Simulation summary

With PBEsol + Landauer transport, we obtain for H at the symmetric Σ7 (21-30)[0001] tilt GB in hexagonal close-packed Ru (interstitial solute, 3.28×10¹⁴ atoms/cm²) (remark: the same calculation in r2SCAN missed its lab check on pure metals' clean boundaries) a ΔγGB (specific resistance change from the clean GB) of 0.014 fΩ m², a resistance–area product (RA) of 0.594 fΩ m², an average probability of electron reflection of 46.4 % and a Landauer conductance per unit cross-sectional area of 0.7810 ×10¹⁵ S/m². With LAK + Landauer transport, we obtain for C interstitial at the asymmetric Σ33 (-2 -13 5)/(-3 -3 2) grain boundary in bcc Mo (misorientation angle 33.6°) (position 56 in the MLIP stability order of 76 sites (most stable = 1), coverage of 0.72 solute atoms per nm²) (remark: the same calculation in r2SCAN missed its lab check on pure metals' clean boundaries) a ΔγGB (specific resistance change from the clean GB) of 0.041 fΩ m², a resistance–area product (RA) of 0.928 fΩ m², a mean electron reflectivity seen from the (-2 -13 5) grain of 52.4 %, a mean electron reflectivity seen from the (-3 -3 2) grain of 51.9 % and a Landauer conductance per unit cross-sectional area of 0.5617 ×10¹⁵ S/m².